According to r2SCAN meta-GGA, a near-interface As dangling bond with two As-Ga back bonds in Al2O3/As-terminated GaAs(001) (0.7 Å into the GaAs from interface 1, the upper As-terminated (001) face of GaAs against Al2O3, total charge -1, reaction: As-H + H in a bond of the channel → bare As + H2) (remark: one path at one site in one model; the bonds that change differ from those named; the H2 is bound to the site; an end point may not be fully relaxed; more than one step, with one saddle converged; not checked against measurements) has an energy of the transition state relative to the neutral dangling bond alone, H2 in the gas and an electron at the conduction edge of GaAs of 0.13 eV.